Simulation summary

According to PET-MAD, on structures that it relaxed and DFT didn't, a (10-10)-oriented surface of hexagonal MgCu2 (P6_3/mmc) (remark: on (10−10), O next to Mg, H to Cu) has a barrier to splitting adsorbed H2O by a learned potential, which relaxed the structures of 0.37 eV and a transition-state energy for splitting H2O by a learned potential, which relaxed the structures of -0.50 eV.